First-principles data

| formula | space group | case | method | result | measured |
|---|---|---|---|---|---|
| hcp Pd | P63/mmc | - | DFT-PBE | DOS near EF (about ±0.2 eV) 2.394 states/eV per atom; average electron speed at the Fermi level 2.379 10⁵ m/s; Hill-averaged shear modulus GH 34.65 GPa; polycrystalline Young's modulus (Hill) 97.28 GPa; second-order elastic constant C11 227.2 GPa; second-order elastic constant C12 162.9 GPa | Pd (Fm-3m): Young's modulus = 123 GPa (polycrystal, 293 K); Pd (fcc, Fm-3m): shear modulus = 43.6 GPa |
| cubic intermetallic Fe3Sn | No. 225 | - | DFT-PBEsol | DOS near EF (about ±0.2 eV) 0.887 states/eV per atom; average electron speed at the Fermi level 3.301 10⁵ m/s; spin polarization near the Fermi level -42.52 %; largest local spin magnetic moment μ_spin 2.625 μ_B | Fe3Sn (D0_19, P63/mmc): ordered moment = 2.27 μB (for Fe, 77 K) |
| cubic intermetallic AgZn | No. 221 | at the lattice parameters of AgCd | PBE+D3(BJ) | DOS near EF (about ±0.2 eV) 0.271 states/eV per atom; average electron speed at the Fermi level 13.80 10⁵ m/s | - |
| Pb4C3Ge | P3m1 | - | r2SCAN+rVV10 | DOS near EF (about ±0.2 eV) 0.268 states/eV per atom | - |
| rhombohedral Sn2C3Si3 | No. 160 | - | SCAN | DOS near EF (about ±0.2 eV) 0.202 states/eV per atom | - |
| orthorhombic intermetallic IrCu2NiAl4 | No. 25 | at the lattice parameters of IrPt2NiAl4 | DFT (LDA) | DOS near EF (about ±0.2 eV) 0.331 states/eV per atom | - |
| tetragonal WGe2 (tungsten germanide) | No. 139 | +1.5% [001] uniaxial strain, lateral dimensions fixed | PBE+SOC | DOS near EF (about ±0.2 eV) 0.303 states/eV per atom; average electron speed at the Fermi level 4.599 10⁵ m/s | - |
| Mo6CoAg | Pm-3 | +1.6% biaxial strain in the (001) plane | DFT-PBEsol | DOS near EF (about ±0.2 eV) 1.144 states/eV per atom; spin polarization near the Fermi level -21.49 %; largest local spin magnetic moment μ_spin 0.930 μ_B; energy relative to the unstrained structure 11.54 meV/atom; average in-plane stress (σxx + σyy)/2 (tensile > 0) 7.554 GPa | - |